Formula & System & Method & Remark & Core-level Ga 2p binding-energy shift (relative to its element's mean in the defect-free film) [eV] \\
\hline
amorphous InGaZnO4 (cooled at 3 K/ps) & Ga atom (with a share of the trapped electrons; neighbours O at 1.86, 1.91 and 1.93 Å; nearest metal In at 2.80 Å; 1.83 Å from the defect) at an O vacancy holding one H (charge -1; as H on metal; the missing O was bonded to 1 In, 1 Ga and 1 Zn; nearest metals In at 1.7 Å, Ga at 1.8 Å, Zn at 2.1 Å, Zn at 2.8 Å and Ga at 3.1 Å) & LAK ΔSCF on r2SCAN geometries & not checked against measurements; a learned potential made the glass; metals trap two of the electrons, and in HSE06 such forms are almost never as stable as charge +1; without the cell's charged background, about 0.2 eV higher per unit of positive charge & -0.37 \\